Computed values

When one NO molecule in a-SiO2 (normal density, bond-switching model) (guest stationary in the most stable position of one cell, its centre 3.1 Å from the nearest atom of the empty glass, nearest guest–host pair O–O at 2.92 Å) is calculated with r2SCAN+rVV10 (remark: the glass is a bond-switching model; the search can miss sites where the gas takes an electron or reacts), the total Bader charge of the molecule is -0.01 e, the spin moment on the molecule normalized to the free-molecule value is 0.99, the bond length of the molecule is 1.166 angstrom, the largest single-atom displacement of the glass network is 0.04 angstrom and the ΔE_strain of the amorphous host is 0.00 eV.
We ran r2SCAN+rVV10 on one N2 molecule in SnO2 glass (saddle-point configuration at one amorphous cell's bottleneck, nearest atom 1.64 Å from the bottleneck center in the gas-free matrix, minimum penetrant–matrix distance N–O 2.26 Å) (remark: a learned potential made the glass; for the intact gas, which may also react with the glass; what the saddle joins is unconfirmed; the top is approximate, as no saddle converged) and found that its total Bader charge of the molecule is -0.19 e, its bond length of the molecule is 1.121 angstrom, its largest single-atom displacement of the glass network is 0.73 angstrom and its ΔE_strain of the amorphous host is 1.54 eV.
When one triplet O2 molecule in amorphous Na2Si2O5 (at one cell's lowest site, centred 2.32 Å from the nearest atom of the undisturbed glass, closest contact O to Na 2.45 Å, at rest) is calculated with r2SCAN+rVV10 (remark: a learned potential made the glass; the search can miss sites where the gas takes an electron or reacts), the total Bader charge of the molecule is -0.08 e, the spin moment on the molecule normalized to the free-molecule value is 0.97, the bond length of the molecule is 1.226 angstrom, the largest single-atom displacement of the glass network is 0.36 angstrom and the ΔE_strain of the amorphous host is 0.11 eV.
When one N2 molecule in amorphous GeO2 (at one cell's bottleneck, in a ring of 7 Ge and 7 O atoms, centred 2.38 Å from the nearest atom of the undisturbed glass, closest contact N to O 2.70 Å, at the transition state) is calculated with r2SCAN+rVV10 (remark: a learned potential made the glass), the total Bader charge of the molecule is -0.02 e, the bond length of the molecule is 1.112 angstrom, the largest single-atom displacement of the glass network is 0.49 angstrom and the ΔE_strain of the amorphous host is 0.26 eV.